First-principles data

When Ba3SnN [P63/mmc] is calculated with r2SCAN, the spin polarization of the current (negative for minority spin) is -59 %, the minimum directional plasma frequency is 1.76 eV, the free-carrier plasma frequency along the direction where it is highest is 2.20 eV, the ρλ figure of merit is 36.5 10⁻¹⁶ Ω m², the best-axis ρλ product is 32.3 10⁻¹⁶ Ω m² and the (ρλ)_max (worst axis) is 49.1 10⁻¹⁶ Ω m².
When RbNbBr6 [F-43m] is calculated with r2SCAN+rVV10, the volume per atom is 35.3 Å3/atom.
We ran r2SCAN+rVV10 on Li6GeBr8 [Fm-3m] and found that its theoretical electronic band gap is 3.34 eV.
When perovskite ErRhO$_3$ (temperature: 300) is calculated with PBEsol, the phonon thermal conductivity κ$_{ph}$ in the best heat-conducting direction at 300 K (Boltzmann transport, PBEsol functional) is 2.93 W/mK, the average lattice thermal conductivity of the isotopically pure crystal at 300 K (BTE, PBEsol) is 2.64 W/mK, the 4ph share of the total scattering rate of heat-carrying phonons in a PBEsol phonon BTE calculation at 300 K is 28 % and the phonon mean free path at 50% cumulative lattice thermal conductivity at 300 K (BTE, PBEsol) is 3.6 nm.
When Heusler Li$_2$CaSn is calculated with HSE06, the volume per atom is 20.7 Å3/atom.
When Pt5InP [P4/mmm] is calculated with linear response in PBEsol, the electron-phonon coupling strength is 0.15.
We ran PBEsol on cubic LiPtBe$_2$ [No. 225] and found that its logarithmic average phonon frequency ω$_{log}$ is 19.9 meV, its clean-limit London penetration depth is 29 nm, its intrinsic coherence length ξ$_0$ is 307 nm, its superconducting gap anisotropy on the Fermi surface is 33 % and its λ × mean-squared phonon energy is 664 meV².
We ran r2SCAN on cubic Ba$_3$Rh$_4$Pb$_4$ [No. 217] and found that its density ρ is 9.26 g/cc, its cohesive energy per atom is 4.04 eV atom⁻¹ and its N(E$_F$) is 0.677 per eV per atom.
We ran r2SCAN+rVV10 on monoclinic TlZnMoO$_4$(OH) [No. 4] and found that its volume per atom is 14.5 Å3/atom.
We ran r2SCAN on SrAu4Cd2 [I4/mmm] and found that its net magnetization is 0.00 μB/atom.
When monoclinic Nb$_2$NF$_7$ [No. 12] is calculated with the Bethe-Salpeter equation (on r2SCAN's bands), the BSE binding energy of the lowest singlet exciton is 2.682 eV, the energy offset ΔE of the lowest optically bright exciton from the lowest singlet state is 1541 meV, the energy of the first non-dark singlet exciton relative to the lowest singlet is 1008 meV, the first bright exciton's total oscillator strength is 3.17 per nm³, the oscillator strength of the first bright exciton along its strongest polarization direction is 9.5 per nm³ and the exciton singlet–triplet splitting is 352.0 meV.
We ran r2SCAN+rVV10 on RbIBrCl [Pnma] and found that its volume per atom is 34.0 Å3/atom.
We ran HSE06 on monoclinic Cs$_3$Tl(TeO$_3$)$_2$ [No. 8] and found that its formation energy is -1.29 eV atom⁻¹.
We ran r2SCAN+rVV10 on trigonal Bi$_3$Te$_2$S [No. 164] and found that its formation energy is -0.28 eV atom⁻¹.
When tetragonal BaLaGaO$_4$ [No. 107] is calculated with HSE06, the theoretical electronic band gap is 4.43 eV.
We ran Boltzmann equation in PET-MAD (on a structure that the potential relaxed and DFT didn't) on Rb3SbTe3 [R3m] (temperature: 300) and found that its Λ at κ$_{cum}$/κ$_L$ = 0.5 (MLP-based phonon BTE, 300 K) is 5.8 nm.